Formula & Symmetry & Case & Theory & Remark & Result \\
\hline
PtLaSbO6 & P312 & - & SevenNet-l3i5 (machine-learned potential) & - & lowest optical phonon frequency at Γ (imaginary shown as negative) 100.8 cm^-1 \\
Sc6AlGaO2 & Fmmm & -1% uniaxial strain along [010] & DFT (PBEsol) & - & density of states within about 0.2 eV of the Fermi energy 0.567 states/eV per atom; energy difference ΔE with respect to the unstrained lattice 1.037 meV per atom; uniaxial tensile stress (negative in compression) -2.067 GPa \\
CuAs2PtO6 & R3 & - & MACE-MPA-0 (machine-learned potential) & - & formation energy per atom -0.9 eV atom⁻¹ \\
Pb3GeS4 & Pmn21 & - & HSE06 hybrid DFT & - & calculated smallest valence-to-conduction band gap at the same k-point 1.712 eV \\
Mo5W2Ta & P4/mmm & - & PET-OMat-S (machine-learned potential) & - & transverse elastic wave velocity in the polycrystal 2.954 km/s; elastic Debye temperature θD 388.9 K \\
MgZnPI & Pmm2 & - & DFT (PBEsol) & - & calculated energy gap 1.4 eV \\
Al4NiRu3 & Cmmm & - & SCAN & doubtful: it includes the strain energy of another functional's geometry & formation energy per atom -0.9 eV atom⁻¹ \\
NaRb2P & P63/mmc & - & BLYP+D3(BJ) & - & c33 27.06 GPa; c44 11.33 GPa; isotropic Poisson ratio (VRH) 0.242; polycrystalline longitudinal sound velocity 3.357 km/s; transverse elastic wave velocity in the polycrystal 1.958 km/s; elastic Debye temperature θD 203.8 K \\